Calculated properties

crystal & space group & system & theory & remark & maximum zone-center phonon frequency (no LO-TO splitting) [cm⁻¹] \\
\hline
K2S3 & Cmc2_1, no. 36 & ε_[100] = +2.4%, uniaxial & DFT-PBEsol & without LO-TO splitting & 449 \\
BaAg2SbSi & I4mm & - & PET-OMat-S (machine-learned potential) & without LO-TO splitting & 273 \\